With r2SCAN+D3(BJ), we obtain for a 2D form of In$_2$TeSe [P6$_3$mc] (2 layers) an average nearest-neighbor distance ⟨d$_{NN}$⟩ of 2.741 Å, a distance between the outermost atomic planes of 14.16 Å and an average interlayer spacing of 8.729 Å.
Calculations on a sheet of TiSTe [P3m1] (2 layers) with PBE+D3(BJ) yield an average nearest-neighbor distance ⟨d$_{NN}$⟩ of 2.523 Å, a distance between the outermost atomic planes of 9.303 Å and an average interlayer spacing of 6.136 Å.
Calculations on the zinc-blende InSb(110) surface (14.1 Å film) with GGA-PBE yield an average nearest-neighbor distance ⟨d$_{NN}$⟩ of 2.859 Å, an extent of the slab's atomic coordinates along the surface normal of 12.32 Å and a closest atom–atom distance of 2.844 Å.
With GGA-PBEsol, we obtain for a film, in (110) orientation, of TaTe$_4$ (about 9 Å thick, with S for the outermost Te) an average nearest-neighbor distance ⟨d$_{NN}$⟩ of 2.625 Å, a distance between the outermost atomic planes of 7.658 Å and a distance from a substituent to the closest unsubstituted atom of the slab of 2.469 Å.
Calculations on a film, in (100) orientation, of AuAl (about 13 Å thick, with Pb for the outermost Al) with GGA-PBE yield an average nearest-neighbor distance ⟨d$_{NN}$⟩ of 2.643 Å, a distance between the outermost atomic planes of 12.91 Å and a distance from a substituent to the closest unsubstituted atom of the slab of 3.001 Å.
Calculations on the WRuN(100) surface [P4/nmm] (5.7 Å film) with GGA-PBE yield an average nearest-neighbor distance ⟨d$_{NN}$⟩ of 2.216 Å, an extent of the slab's atomic coordinates along the surface normal of 5.223 Å and a closest atom–atom distance of 1.995 Å.
With PBE+D3(BJ), we obtain for a sheet of GaS [R3m] (3 layers) an average nearest-neighbor distance ⟨d$_{NN}$⟩ of 2.341 Å, a distance between the outermost atomic planes of 19.98 Å and an average interlayer spacing of 7.674 Å.
With r²SCAN, we obtain for the chalcopyrite AgGaS$_2$(110) surface [I$\bar{4}$2d] (6.0 Å film) an average nearest-neighbor distance ⟨d$_{NN}$⟩ of 2.283 Å, an extent of the slab's atomic coordinates along the surface normal of 4.867 Å and a closest atom–atom distance of 2.160 Å.